Task: estimate the r2SCAN result for the coincidence interface of tetragonal MoSi2(110) with TiN(001) (matched at 6:12 surface cells, rotated by 1.7°, TiN strained by 2.7% and -3.8%) (remark: an idealized interface; the partner is strained, as a thick film wouldn't be).
Answer: smallest cross-interface Mo-N distance 2.45 Å, smallest cross-interface Mo-Ti distance 2.78 Å, smallest cross-interface Si-N distance 2.71 Å and smallest cross-interface Si-Ti distance 2.65 Å

Q: What does r2SCAN give for the coincidence interface of tetragonal MoSi2(110) with Ta-terminated WC-type TaN(0001) (matched at 4:9 surface cells, rotated by 0.1°, TaN strained by 2.8% and 2.5%) (remark: an idealized interface)?
A: The smallest cross-interface Mo-N distance is 3.85 Å, the smallest cross-interface Mo-Ta distance is 2.56 Å, the smallest cross-interface Si-N distance is 3.72 Å and the smallest cross-interface Si-Ta distance is 2.53 Å.

Task: estimate the r2SCAN result for the coincidence interface of Mo(110) with Ti-terminated TiN(111) (matched at 14:13 surface cells, rotated by 0.8°, TiN strained by 0.2% and -2.7%) (remark: an idealized interface).
Answer: smallest cross-interface Mo-N distance 3.59 Å and smallest cross-interface Mo-Ti distance 2.71 Å